Calculated properties

We ran PBEsol on hexagonal Co2PBr (P-6m2) and found that its Fermi-surface average of vF is 1.952 10⁵ m/s.
We ran optB88-vdW on tetragonal CoNiGeSi (P4mm) and found that its Fermi-surface average of vF is 3.655 10⁵ m/s.